Simulation summary

## Li2VO2F, (100) film, about 9 Å thick (on the ordered crystal's own axes), with Fe for the outermost V
LDA results
average DOS within approximately ±0.2 eV of the Fermi level: 0.350 states/eV per atom
electron spin polarization in an energy window around EF: 27.16 %
maximum site-projected spin moment: 2.790 μB

## Al2InBSb4 (space group R3m, rhombohedral)
GGA-PBE results
average DOS within approximately ±0.2 eV of the Fermi level: 0.060 states/eV per atom

## bcc niobium(110), 9.3 Å film
WC results
average DOS within approximately ±0.2 eV of the Fermi level: 1.337 states/eV per atom

## HfZrC2 (space group R-3m)
GGA-PBE results
average DOS within approximately ±0.2 eV of the Fermi level: 0.145 states/eV per atom